ordered PbS0.625Se0.375 (P2/m, monoclinic), P_Se defect (site 1 of 2), 1 in 6 by r2SCAN (remark: doubtful) => ΔE_sub 2.0 eV
Zn2CdMg2Se5 (100) (I-4m2, tetragonal), 8.2 Å film by r2SCAN => ionization potential (IP) 6.0 eV
Ru5Zr4Y (P4/mmm, tetragonal) by MACE-MPA-0 (machine-learned potential) => bulk modulus B 168 GPa
MoHfSi (10-10) (P-62m, hexagonal), 12.1 Å film by r2SCAN+SOC => density of states within about 0.2 eV of the Fermi energy 0.718 states/eV per atom
Pt4TiS4Se6 (P3m1, trigonal), Ti_i^{×} defect, 45-atom cell by vdW-DF-cx => density of states within about 0.4 eV of the Fermi energy 0.372 states/eV per atom
CuPt5 (110) (P4/mmm, tetragonal), 7.8 Å film by LDA (remark: doubtful: it includes the strain energy of another functional's geometry) => surface energy per unit area 2.4 J/m²
FrNa2AsS4 (I-42m) by r2SCAN => ΔEf -1.0 eV/atom
L21 InPd2Sc, Ni_Pd defect, 1 in 16 by r2SCAN => lattice parameter a 6.516 Å, ⟨dNN⟩ (dopant site, 8-fold coordination) 2.773 Å, volume change per atom -0.765 %
Al5Ni (I4/mcm, tetragonal), V_Ni^{×} defect, 48-atom cell, Ni-rich by vdW-DF-cx (remark: doubtful: it includes the strain energy of another functional's geometry) => formation energy E_f 2.7 eV
WLiRbO4 (100) (I-4, tetragonal), 5.8 Å film by HSE06 => surface energy per unit area 0.2 J/m²
Ga3InP2As2 (Cm, monoclinic) by HSE06 => me* 0.10 m0
OsNaF6 (C2, monoclinic) by HSE06 => maximum spin magnetic moment on a single atom 2.350 Bohr magnetons
TiZrMgO5 (Cmc21, orthorhombic), N_O defect (site 5 of 5), 3.33% N by HSE06 => net μ_spin per cell 1 Bohr magnetons, maximum spin magnetic moment on a single atom 0.663 Bohr magnetons
AlYMg, slab model of the (10-10) surface, about 9 Å thick, with Lu for the outermost Y by PBEsol => mean nearest-neighbor separation 2.945 Å, thickness between the outermost atoms 7.348 Å, nearest-neighbour distance from a substitution site to the rest of the slab 2.893 Å
Sn3Zr5P (P63/mcm, hexagonal), Bi_P defect, 1 in 4 by r2SCAN+SOC (remark: doubtful: it includes the strain energy of another functional's geometry) => ΔE_sub 3.5 eV
Zn5Pd4Hf (101) (P4/mmm, tetragonal), 9.1 Å film by WC => density of states within about 0.2 eV of the Fermi energy 0.515 states/eV per atom
6R-tantalum(IV) selenide, Ge_Se defect (site 1 of 4), 1 in 16 by r2SCAN (remark: doubtful: the cells may differ in a second way, such as a distortion that only some of them made, so their differences needn't come from the stated change) => density of states within about 0.4 eV of the Fermi energy 0.473 states/eV per atom
AlZnNO (100) (Pca21, orthorhombic), 11.0 Å film by HSE06 => surface energy per unit area 1.6 J/m²
InAsF6 (11-20) (R-3, rhombohedral), 7.6 Å film by HISS+SOC => computed lowest direct band-gap energy E_dir 5.493 eV
PdTa2S6 (C2/m, monoclinic), Br_S defect (site 2 of 3), 1 in 18 by r2SCAN+D3(BJ) => density of states within about 0.4 eV of the Fermi energy 0.158 states/eV per atom
Ni4PdFe (C2/m, monoclinic) by PBEsol => speed of sound (longitudinal, polycrystalline) 6.004 km s⁻¹, shear sound speed (polycrystalline) 3.185 km s⁻¹, Debye temperature (elastic) 472.3 K
SnAg6Mg8 (R-3, rhombohedral) by MACE-MPA-0 (machine-learned potential) (remark: without LO-TO splitting) => highest phonon wavenumber at q = 0 (without LO–TO splitting) 244 cm⁻¹
GaZn2Sc3 (P-3m1, trigonal), Ti_Sc defect (8-fold site), 1 in 18 by r2SCAN => lattice parameter a 4.694 Å, lattice parameter c 5.756 Å, ⟨dNN⟩ (dopant site, 8-fold coordination) 2.767 Å, volume change per atom -1.090 %
Ti2WCu4Al (P21/m), (001) surface, 11.3 Å film by r2SCAN => density of states within about 0.2 eV of the Fermi energy 0.709 states/eV per atom
Pt4Ca3Si2 (010) (C2/m, monoclinic), 6.4 Å film by r2SCAN+SOC => surface energy per unit area 1.2 J/m²
Sn3Y4La2O2 (I4/mmm, tetragonal) by r2SCAN+D3(BJ)-ATM (remark: doubtful: the average over energy may be far from the value at the Fermi level itself, and can even change the other way) => density of states within about 0.4 eV of the Fermi energy 0.518 states/eV per atom
Hf2MgS4 (001) (C2/m, monoclinic), 16.4 Å film by PBEsol => electron work function 5.2 eV
Ru6TaTi (P4/mmm, tetragonal), V_Ta^{×} defect, 32-atom cell, from the pure elements by PBEsol => formation energy E_f 3.9 eV
In2Ba3O5Se (P4/mmm, tetragonal), P_Se defect, 1 in 4 by r2SCAN+D3(BJ)-ATM => net μ_spin per cell 1 Bohr magnetons, maximum spin magnetic moment on a single atom 0.738 Bohr magnetons
D022 niobium trialuminide (100), 9.6 Å film by r2SCAN => electron work function 4.4 eV
RhMgRbCl6 (11-20) (P312, trigonal), 9.4 Å film by r2SCAN => EA 5.7 eV
Rh7V (Fm-3m, cubic) by SCAN+rVV10 => density of states within about 0.4 eV of the Fermi energy 1.016 states/eV per atom